Calculated properties

Compound; Symmetry; System; Functional; Remark; Conduction band minimum below the vacuum level [eV]; lab value
CaZr(AsO4)2; I-4m2; (100) surface, ending in O over O and CaZrAs2O4, from the bulk band edges; HSE06 hybrid DFT; -; 3.31; -
ordered Ba₃As₁.₅P₀.₅; P2₁/c; (001) slab, top layer half a plane of Ba₂As₂, then 2 Ba, from the bulk band edges; r²SCAN+rVV10; -; 1.74; -
Bi3AuO6; P2/m; (10-1) surface, ending in half a plane of Bi over 2 O, from the bulk band edges; r2SCAN meta-GGA; -; 3.86; -
LiNO₃; R3̄c; (0001) slab, top layer half a plane of Li, then NO₃, from the bulk band edges; r2SCAN meta-GGA; -; 2.95; -
TlFe₂S₂; Cmcm; (011) slab, top layer S, then S and Tl₂Fe₄, from the bulk band edges; r2SCAN meta-GGA; -; 3.80; -
MnTiVSe₂S₂; Cm; (001) slab, top layer Se, then V, from the bulk band edges; HSE06 hybrid DFT; -; 5.21; -
Rb₂Li₂GeO₄; P1̄; (001) slab, top layer Rb, then O, from the bulk band edges; r2SCAN meta-GGA; -; -0.63; -
anti-Ruddlesden–Popper Ca4As2O; I4/mmm; (103) surface, ending in half a plane of Ca over As, from the bulk band edges; r2SCAN meta-GGA; -; 0.56; -
ordered Mg₀.₁₂₅Cd₀.₈₇₅Te; F4̄3m; (210) slab, top layer half a plane of Te, then 4 Cd, from the bulk band edges; HSE06 hybrid DFT; -; 4.54; -
cubic Sr₂MgWO₆; -; (100) slab, top layer half a plane of Sr₂O₂, then MgWO₄, from the bulk band edges; r2SCAN meta-GGA; -; 0.82; -
Y₃Ti₄O₁₂; Pnma; (100) slab, top layer 2 O, then Y and O, from the bulk band edges; r²SCAN+U; -; 2.86; -
double perovskite Ba₂MnWO₆; Fm3̄m; (100) slab, top layer O, then 2 Ba, from the bulk band edges; r²SCAN+U; -; 0.81; -
Ruddlesden-Popper Ba₂SnO₄; I4/mmm; (001) slab, top layer O, then Ba, from the bulk band edges; r2SCAN meta-GGA; -; 0.58; -
Ba2NiWO6; Fm-3m; (100) surface, ending in half a plane of Ba over O, from the bulk band edges; r²SCAN+U; -; 0.34; -
AgCuIn₂S₄; I4̄2m; (001) slab, top layer half a plane of AgCu, then 2 S, from the bulk band edges; HSE06 hybrid DFT; -; 4.54; -
LaMoO₄F; C2/m; (110) slab, top layer F, then O, from the bulk band edges; HSE06 hybrid DFT; -; 4.27; -
YMnAlO5; Pbam; (101) surface, ending in half a plane of O over half a plane of Al, half a plane of Al, YO4, half a plane of O and 2 Mn, from the bulk band edges; r²SCAN+U; -; 4.21; -
Sc₂TiO₅; Cmc2₁; (110) slab, top layer 2 O, then O, from the bulk band edges; r2SCAN meta-GGA; -; 2.98; -
alpha-Mg2V2O7; P21/c; (001) surface, ending in O (out of MgVO) over half a plane of O, MgV (out of MgVO) and O, from the bulk band edges; HSE06 hybrid DFT; -; 4.54; -
MgGa₂S₄; C2/c; (010) slab, top layer MgGa₂S₄, then 2 S, from the bulk band edges; HSE06 hybrid DFT; -; 3.37; -
CaNi(CO₃)₂; R3̄; (011̄2) slab, top layer C, then O, from the bulk band edges; HSE06 hybrid DFT; -; 3.01; -
ThNiSn; F-43m; (100) surface, ending in Ni over ThSn, from the bulk band edges; r2SCAN meta-GGA; -; 3.66; -
BaSn₂O₃; C2/c; (010) slab, top layer Ba, then O, from the bulk band edges; HSE06 hybrid DFT; -; 0.40; -
CsTmSiS4; P212121; (001) surface, ending in Cs over S, from the bulk band edges; HSE06 hybrid DFT; 4f levels left out; 0.25; -
ordered MgTe₀.₇₅Se₀.₂₅; P4̄m2; (001) slab, top layer half a plane of Mg, then Te, Mg, Te, Mg and Se, from the bulk band edges; r²SCAN+rVV10; -; 3.10; -
moganite (SiO2); C2/c; (001) surface, ending in O over Si, from the bulk band edges; HSE06 hybrid DFT; -; 2.84; SiO2 (amorphous): electron affinity = 0.9 eV (300 K, approximate)
Ag₂Al₂TeS₃; C2; (110) slab, top layer S, then Al, from the bulk band edges; r2SCAN meta-GGA; -; 4.07; -
Al4CO4; Cmc21; (010) surface, ending in O (out of CO) over C (out of CO) and 2 Al, from the bulk band edges; HSE06 hybrid DFT; -; 2.85; -
Cu₂MgSiTeSe₃; Cm; (110) slab, top layer half a plane of Mg, then Te, from the bulk band edges; r2SCAN meta-GGA; -; 4.04; -
Ba2InAlO5; P63/mmc; (0001) surface, ending in BaO over Al, from the bulk band edges; r2SCAN meta-GGA; -; 2.26; -
Ba₂Cu₃VS₆; C2/c; (001) slab, top layer Cu, then S, from the bulk band edges; HSE06 hybrid DFT; -; 3.38; -
double perovskite Cs₂LiLuCl₆; -; (100) slab, top layer half a plane of Cs₂Cl₂, then LiLuCl₄, from the bulk band edges; r²SCAN+rVV10; -; 0.64; -